Simulation summary

Q: What does PBEsol on rescaled r2SCAN geometries give for the pair of off-center substitutional O atoms on Ni sites in cubic NiAl intermetallic (Pm-3m, cubic) (structure type CsCl, 108 sites per supercell, solutes 4.14 Å apart and their lattice sites 4.96 Å apart, 1 host neighbour in common, coordination of each O: 4 Al, 1 Ni) (remark: not checked against measurements; may include binding to the vacancy beside O; the interaction reaches far, so further shells and periodic images may matter)?
A: The E_bind (> 0 attractive, < 0 repulsive) is 0.197 eV.

Task: estimate the r2SCAN-D4//ωB97X-D3(BJ) result for the gas-phase NbF5 + SiCl3 abstraction product complex before separation into NbF4 and SiCl3F (spin-1/2 state) (remark: not checked against measurements).
Answer: ΔH_298 with respect to the isolated reactants -107.7 kJ mol⁻¹

Task: estimate the HSE06 result for a substitutional Sb impurity at the Mg site in rutile MgF2 (P42/mnm, tetragonal) (remark: a charge may not be stable; the host's gap may be too narrow).
Answer: (+3/+2) defect level above the top of the valence band 2.08 eV, (+3/+2) defect level below the bottom of the conduction band 7.38 eV, (+2/+1) defect level above the top of the valence band 2.12 eV and (+2/+1) defect level below the bottom of the conduction band 7.34 eV

Task: estimate the r2SCAN result for a Ga atom (bonded to 4 O; 3.50 Å from the defect) at interstitial H (charge -1; as H on metal; nearest metals Zn at 1.7 Å, In at 1.9 Å, In at 3.4 Å, Zn at 3.5 Å and Ga at 3.5 Å) in amorphous InGaZnO4 of low density (4.75 g/cm³) (remark: such values missed their lab check; a learned potential made the glass; usually not the lowest form at this charge; includes a lasting rearrangement of the glass).
Answer: quadrupole interaction constant C_Q of the ⁷¹Ga nucleus -14.4 MHz and ηQ 0.87

Q: What does r2SCAN+rVV10 give for monoclinic (P21/c) HfO2 (clamped to the polar phase's (011) plane at +3% biaxial strain, in its own lowest orientation) (remark: not checked against measurements)?
A: The theoretical energy band gap is 4.67 eV.

Q: What does scalar-relativistic r2SCAN give for an isolated Kr⁰–I⁰ atom pair (sign convention: + for a positive I end, state: lowest found)?
A: The dipole moment at R = 0.7 Å is -2.14 D, the dipole moment at R = 0.8 Å is -1.74 D, the dipole moment at R = 0.9 Å is -1.64 D, the dipole moment at R = 1 Å is -1.79 D, the dipole moment at R = 1.1 Å is -1.98 D and the dipole moment at R = 1.2 Å is -2.07 D.

Q: What does PBE0-D3(BJ) give for the gas-phase reaction MoO2(OH)2 → MoO2(OH) + OH?
A: The d(Mo-O) to the leaving ligand in the reactant is 1.874 Å, the Σ(Wiberg-Mayer bond orders) to the leaving ligand is 0.86, the relaxed bond stiffness (inverse compliance) of the bond being cleaved is 406 N/m, the total Bader charge of the departing ligand in the reactant complex is -0.53 e and the electronic dissociation energy to unrelaxed fragments is 469 kJ mol⁻¹.

Q: What does r2SCAN+rVV10 give for 3-hexyne adsorbed on Si(100)-(2×1), with one OH and one H on each dimer, and every OH on the same side of the row (coverage 0.85 per nm², reacted: 2 of its C on 1 Si, inserted into a surface bond, and in the surface 1 Si-Si bond opened) (remark: not checked against measurements; other products may be lower)?
A: The adsorption energy of the reacted state relative to the gas-phase molecule (negative if exothermic) is -1.92 eV.